Computed values

r²SCAN + SOC run on Cr1 La6 O12 (R-3), free holes (remark: The undoped crystal's own electrons and holes change the coefficient by 10 μV/K or more up to 10¹⁹ per cm³ at 900 K, and the second set's often at heavier doping and lower temperature too. Those values hang on the gap, and on giving electrons and holes the same relaxation time. r2SCAN usually makes a gap too narrow. HSE06 gives these bands a gap of 2.03 eV; The holes are so heavy that they may hop rather than move in bands, which the calculation assumes) finished: peak τ-scaled power factor σS²/τ at room temperature = 13 ×10¹⁰ W/(m K² s), peak τ-scaled power factor σS²/τ at 600 K = 14 ×10¹⁰ W/(m K² s), peak τ-scaled power factor σS²/τ at 900 K = 14 ×10¹⁰ W/(m K² s)
r²SCAN + SOC run on P3 Re1 (Pnma), free holes (remark: The undoped crystal's own electrons and holes change the coefficient by 10 μV/K or more up to 10¹⁸ per cm³ at 300 K, up to 10²⁰ at 600 K and up to 10²⁰ at 900 K, and the second set's often at heavier doping and lower temperature too. Those values, of which some even have their sign reversed, hang on the gap, and on giving electrons and holes the same relaxation time. r2SCAN usually makes a gap too narrow. HSE06 gives these bands a gap of 0.39 eV) finished: maximum PF/τ at room temperature with a Seebeck coefficient of at least 100 μV/K in magnitude = 2.6 ×10¹⁰ W/(m K² s), maximum PF/τ at 600 K with a Seebeck coefficient of at least 100 μV/K in magnitude = 11 ×10¹⁰ W/(m K² s)
r²SCAN + SOC run on Cu1 In3 P2 S2 (P-4m2), mobile electrons (remark: The undoped crystal's own electrons and holes change the coefficient by 10 μV/K or more up to 10¹⁸ per cm³ at 600 K and up to 10¹⁹ at 900 K, and the second set's often at heavier doping and lower temperature too. Those values hang on the gap, and on giving electrons and holes the same relaxation time. r2SCAN usually makes a gap too narrow. HSE06 gives these bands a gap of 1.02 eV) finished: peak τ-scaled power factor σS²/τ at room temperature = 1.0 ×10¹⁰ W/(m K² s), peak τ-scaled power factor σS²/τ at 600 K = 2.9 ×10¹⁰ W/(m K² s), peak τ-scaled power factor σS²/τ at 900 K = 6.4 ×10¹⁰ W/(m K² s)
r²SCAN + SOC run on cubic BaSnO3 (Pm-3m), holes finished: peak τ-scaled power factor σS²/τ at room temperature = 32 ×10¹⁰ W/(m K² s), peak τ-scaled power factor σS²/τ at 600 K = 60 ×10¹⁰ W/(m K² s), peak τ-scaled power factor σS²/τ at 900 K = 80 ×10¹⁰ W/(m K² s)
r²SCAN + SOC run on tetragonal YOF, mobile electrons finished: peak τ-scaled power factor σS²/τ at room temperature = 18 ×10¹⁰ W/(m K² s), peak τ-scaled power factor σS²/τ at 600 K = 51 ×10¹⁰ W/(m K² s), peak τ-scaled power factor σS²/τ at 900 K = 74 ×10¹⁰ W/(m K² s)
HSE06 + SOC run on Ge1 O5 Y2 (Pnma), free holes finished: peak τ-scaled power factor σS²/τ at room temperature = 28 ×10¹⁰ W/(m K² s), peak τ-scaled power factor σS²/τ at 600 K = 35 ×10¹⁰ W/(m K² s), peak τ-scaled power factor σS²/τ at 900 K = 35 ×10¹⁰ W/(m K² s)
HSE06 + SOC run on SrYCuTeS2 (Cmcm), electrons finished: peak τ-scaled power factor σS²/τ at room temperature = 4.6 ×10¹⁰ W/(m K² s), peak τ-scaled power factor σS²/τ at 600 K = 12 ×10¹⁰ W/(m K² s), peak τ-scaled power factor σS²/τ at 900 K = 22 ×10¹⁰ W/(m K² s)
HSE06 + SOC run on PKU-5 (Al4B6O15), holes finished: peak τ-scaled power factor σS²/τ at room temperature = 11 ×10¹⁰ W/(m K² s), peak τ-scaled power factor σS²/τ at 600 K = 16 ×10¹⁰ W/(m K² s), peak τ-scaled power factor σS²/τ at 900 K = 16 ×10¹⁰ W/(m K² s)
HSE06 + SOC run on La3 N2 Sb1 (Pmmn), free holes finished: maximum PF/τ at room temperature with a Seebeck coefficient of at least 100 μV/K in magnitude = 5.8 ×10¹⁰ W/(m K² s)
r²SCAN + SOC run on Ca6 O1 Si2 (Fm-3m), free holes (remark: The undoped crystal's own electrons and holes change the coefficient by 10 μV/K or more up to 10¹⁹ per cm³ at 600 K and up to 10²⁰ at 900 K, and the second set's often at heavier doping and lower temperature too. Those values, of which some even have their sign reversed, hang on the gap, and on giving electrons and holes the same relaxation time. r2SCAN usually makes a gap too narrow. HSE06 gives these bands a gap of 0.73 eV) finished: peak τ-scaled power factor σS²/τ at room temperature = 29 ×10¹⁰ W/(m K² s), peak τ-scaled power factor σS²/τ at 600 K = 36 ×10¹⁰ W/(m K² s), peak τ-scaled power factor σS²/τ at 900 K = 40 ×10¹⁰ W/(m K² s)
r²SCAN + SOC run on Fe1 Pt1 Sb2 Zr2 (I-42d), free holes (remark: The undoped crystal's own electrons and holes change the coefficient by 10 μV/K or more up to 10¹⁸ per cm³ at 900 K, and the second set's often at heavier doping and lower temperature too. Those values hang on the gap, and on giving electrons and holes the same relaxation time. HSE06 gives these bands a gap of 1.54 eV) finished: peak τ-scaled power factor σS²/τ at room temperature = 24 ×10¹⁰ W/(m K² s), peak τ-scaled power factor σS²/τ at 600 K = 54 ×10¹⁰ W/(m K² s), peak τ-scaled power factor σS²/τ at 900 K = 68 ×10¹⁰ W/(m K² s)
r²SCAN + SOC run on Mo1 N2 Zn1 (P6_3/mmc), free holes (remark: The undoped crystal's own electrons and holes change the coefficient by 10 μV/K or more up to 10¹⁹ per cm³ at 600 K and up to 10¹⁹ at 900 K, and the second set's often at heavier doping and lower temperature too. Those values, of which some even have their sign reversed, hang on the gap, and on giving electrons and holes the same relaxation time. r2SCAN usually makes a gap too narrow. HSE06 gives these bands a gap of 0.98 eV) finished: peak τ-scaled power factor σS²/τ at room temperature = 3.6 ×10¹⁰ W/(m K² s), peak τ-scaled power factor σS²/τ at 600 K = 12 ×10¹⁰ W/(m K² s), peak τ-scaled power factor σS²/τ at 900 K = 21 ×10¹⁰ W/(m K² s)